Computed values

formula, system, theory, static dielectric constant ε0
rhombohedral ScCuO2, at 4.5 GPa, PBEsol, 13